Relaxed structures from a DFT study of a Si dangling bond (backed by two Si and one O) near the interface of HfO2/SiO2 on Si(001)

They can include metastable forms and reference structures, such as a clean host or a free molecule. Learned potentials proposed many of the starting structures, and made any amorphous part.

A reaction's end (H4Hf33O130Si122, charge +1, net moment 1 μB), relaxed in HSE06:
289
Lattice="10.8885 0 0 0 10.8885 0 1.0762 -0.3654 37.9438" pbc="T T T"
O 2.855 2.722 0.175
O 8.318 8.112 0.231
Si 4.033 3.845 0.287
Si 9.463 9.262 0.262
Si 1.593 1.725 0.419
Si 2.005 7.051 0.365
Si 4.103 9.391 0.423
Si 7.2 6.97 0.496
Si 7.508 1.795 0.57
Si 9.174 3.572 0.618
Si 0.243 8.142 1.539
Si 2.825 0.05 1.62
Si 8.483 0.014 1.708
Si 5.672 2.776 1.656
Si 3.026 5.461 1.709
Si 5.63 8.192 1.741
Si 8.302 5.381 1.801
Si 0.098 2.757 1.853
Si 4.269 1.375 2.976
Si 9.784 6.791 2.991
Si 1.525 9.526 2.994
Si 7.032 9.571 3.039
Si 1.558 4.159 3.058
Si 4.337 6.799 3.12
Si 9.778 1.289 3.188
Si 6.92 4.099 3.157
Si 5.628 0.022 4.376
Si 2.923 2.741 4.363
Si 8.344 2.7 4.43
Si 0.21 5.485 4.432
Si 2.908 8.185 4.376
Si 8.401 8.164 4.357
Si 5.637 5.464 4.527
Si 0.251 10.831 4.485
Si 1.598 1.377 5.769
Si 6.978 1.357 5.774
Si 4.244 4.078 5.792
Si 9.726 4.086 5.762
Si 1.564 6.843 5.772
Si 7.053 6.835 5.789
Si 4.281 9.538 5.751
Si 9.728 9.494 5.785
Si 2.944 0.024 7.132
Si 8.358 -0.009 7.105
Si 0.204 2.723 7.118
Si 5.63 2.726 7.124
Si 8.383 5.445 7.145
Si 2.904 5.468 7.123
Si 5.658 8.187 7.123
Si 11.087 8.156 7.149
Si 4.305 1.375 8.505
Si 9.711 1.355 8.468
Si 1.55 4.112 8.474
Si 6.991 4.079 8.483
Si 4.293 6.803 8.477
Si 9.733 6.801 8.517
Si 1.562 9.542 8.467
Si 7.022 9.54 8.492
Si 5.683 0.023 9.847
Si 11.051 -0.028 9.822
Si 8.337 2.703 9.837
Si 2.941 2.781 9.813
Si 2.951 8.202 9.81
Si 5.644 5.436 9.853
Si 11.086 5.439 9.864
Si 8.359 8.163 9.862
Si 1.567 1.374 11.064
Si 9.671 4.085 11.184
Si 6.988 6.801 11.216
Si 1.562 6.867 11.153
Si 4.354 9.527 11.177
Si 7.006 1.357 11.269
Si 4.291 4.097 11.254
Si 9.694 9.524 11.251
Si 2.957 0.06 12.388
Si 11.02 2.611 12.414
Si 2.968 5.599 12.521
Si 5.663 2.736 12.649
Si 8.336 5.444 12.582
Si 5.675 8.168 12.611
Si 11.103 8.17 12.57
Si 8.304 -0.059 12.661
Si 1.366 4.241 13.523
Si 1.673 9.589 13.742
Si 4.372 1.188 13.902
Si 9.742 1.287 13.913
Si 9.74 6.807 13.939
Si 6.993 4.111 14.028
Si 4.251 6.917 14.039
H 2.556 3.368 14.082
Si 7.025 9.436 14.13
Si 0.528 0.16 15.129
Si 10.883 5.162 15.132
Si 2.816 2.282 15.204
Si 8.669 2.909 15.178
Si 3.28 8.754 15.221
Si 5.842 5.759 15.312
Si 5.144 10.312 15.251
O 1.483 1.458 15.49
Si 8.245 7.828 15.46
O 9.801 4.025 15.618
O 7.056 6.755 15.747
O 3.042 3.298 16.409
O 8.146 2.147 16.516
H 5.404 -0.085 16.632
O 11.242 10.283 16.56
O 5.09 5.418 16.712
O 2.498 8.654 16.682
O 8.916 8.1 16.934
Si 1.305 9.377 17.54
O 6.459 3.56 17.834
O 10.087 5.932 17.91
Si 7.84 2.727 18.003
Si 2.572 3.394 17.977
O 1.061 4.003 18.043
Si 5.311 4.659 18.118
Si 9.803 7.513 18.177
O 11.229 8.27 18.2
O 9.206 3.512 18.432
O 2.652 1.904 18.553
O 3.817 4.22 18.614
Si 10.489 4.516 18.626
O 1.993 10.275 18.686
O 7.424 1.55 18.992
O 5.95 5.565 19.285
Si 2.069 0.767 19.541
O 9.032 7.725 19.604
O 0.565 1.267 19.89
O 6.654 10.097 19.969
O 10.691 4.76 20.187
Si 7.522 0.562 20.26
O 9.122 0.282 20.405
Si 6.383 5.202 20.812
O 2.944 0.61 20.87
Si 10.376 1.043 21.053
O 7.822 4.542 21.073
Si 9.206 7.995 21.207
Hf 5.992 8.823 21.312
O 5.273 4.181 21.433
O 6.379 6.68 21.492
O 10.375 8.953 21.567
O 7.084 1.21 21.657
O 3.247 5.778 21.665
Hf 9.71 4.48 21.832
O 4.146 8.247 21.846
O 10.028 2.434 21.879
O 7.864 8.577 22.017
O 9.316 6.588 22.057
O 1.556 7.72 22.144
O 2.858 3.166 22.175
Si 3.886 4.392 22.202
O 11.006 0.286 22.336
Si 3.019 7.211 22.363
O 5.401 10.286 22.585
Hf 3.147 1.056 22.8
O 11.278 4.82 23.139
Hf 0.693 9.248 23.119
Hf 7.58 6.662 23.324
O 2.585 9.976 23.275
Hf 6.579 0.865 23.548
O 4.898 1.966 23.586
O 1.576 1.835 23.709
O 6.472 5.039 23.819
O 3.837 4.63 23.851
O 8.855 4.883 23.929
Hf 10.431 1.558 23.958
O 8.404 2.007 24.003
O 3.354 7.241 24.034
O 5.88 7.64 24.026
Hf 4.435 9.219 24.136
Hf 1.841 3.847 24.178
Hf 10.423 6.049 24.73
O 11.459 7.845 24.651
O 10.639 10.628 24.735
O 8.729 7.458 24.779
O 6.214 10.173 24.904
Hf 7.496 3.631 25.015
Hf 5.043 5.945 24.988
O 3.707 0.353 25.054
O 11.004 3.084 25.257
O 1.376 5.503 25.448
O 6.578 1.698 25.537
Hf 4.539 2.212 25.721
O 2.712 3.021 25.887
O 5.582 4.031 25.921
Hf 2.153 7.334 26.01
O 3.706 8.794 26.027
O 6.697 6.287 26.323
O 3.752 6.048 26.503
O 8.606 9.783 26.521
O 9.787 6.011 26.603
Hf 6.822 -0.233 26.769
Hf 8.3 7.598 26.785
Hf 10.524 10.444 26.792
O 1.455 0.79 26.855
O 7.983 3.772 26.908
O 1.277 9.136 26.869
Hf 3.014 10.487 26.914
O 9.927 1.474 27.041
Hf 0.933 2.726 27.164
O 4.69 0.905 27.345
O 6.509 8.831 27.566
Hf 6.509 4.935 27.897
O 9.973 7.947 28.019
O 1.938 6.914 28.062
O 7.259 1.153 28.188
O 10.384 3.929 28.202
O 2.242 3.796 28.317
Hf 8.87 2.513 28.382
O 4.91 3.684 28.453
Hf 3.374 5.483 28.489
O 8.023 6.19 28.542
Hf 9.955 5.873 28.748
O 5.215 6.407 28.843
O 2.769 9.732 28.87
O 10.621 10.341 28.868
Hf 0.83 8.525 28.975
Hf 5.595 1.894 29.207
O 0.92 1.882 29.357
O 7.296 3.483 29.41
Hf 5.768 8.344 29.396
O 5.401 10.495 29.645
O 3.729 1.521 29.9
O 11.064 6.95 30.111
Hf 2.354 2.984 30.204
O 9.266 1.884 30.268
O 2.895 5.117 30.373
O 7.376 8.225 30.383
Hf 3.606 10.379 30.523
Hf 10.891 0.498 30.583
O 9.543 4.658 30.763
O 4.413 8.496 30.898
O 0.906 9.371 30.881
O 5.855 2.503 31.247
Hf 7.928 3.254 31.401
O 1.941 0.862 31.606
O 1.067 3.7 31.666
Si 7.716 8.42 31.947
Si 10.587 4.507 31.975
O 3.514 3.401 32.061
O 7.075 4.931 32.098
Hf 11.164 7.876 32.139
O 9.176 7.859 32.2
O 9.882 0.106 32.277
O 2.404 7.226 32.26
O 7.469 9.964 32.327
Si 4.828 2.607 32.514
Hf 2.522 5.201 32.457
O 7.823 1.721 32.638
O 11.247 5.826 32.615
O 3.211 9.852 32.698
O 6.514 7.601 32.766
Si 8.415 0.259 32.928
O 4.246 1.131 32.883
Si 2.738 0.484 32.994
O 4.736 5.966 32.953
Hf 4.062 7.968 32.962
O 9.787 3.602 33.093
Si 6.384 5.952 33.103
O 5.426 3.311 33.857
O 11.187 8.714 33.938
O 1.92 0.788 34.316
O 2.441 5.221 34.42
O 7.189 5.849 34.519
O 8.27 0.076 34.552
Si 9.992 3.442 34.748
O 3.422 7.635 34.821
O 11.513 2.886 35.106
O 8.803 2.509 35.274
O 9.631 4.909 35.309
O 9.264 7.46 35.264
O 3.488 2.524 35.353
Si 5.111 2.786 35.38
Si 2.45 6.471 35.437
Si 10.757 8.136 35.368
O 6.207 1.573 35.524
Si 1.956 1.95 35.454
Si 8.484 6.06 35.484
Si 7.818 1.248 35.562
O 11.835 6.996 35.744
O 5.432 3.784 36.634
O 10.798 9.215 36.617
O 1.868 1.253 36.917
O 2.877 5.902 36.903
O 7.859 6 36.984
O 8.149 0.793 37.069
H 10.734 3.632 37.235
H 5.828 9.601 37.16
O 4.091 7.899 37.904
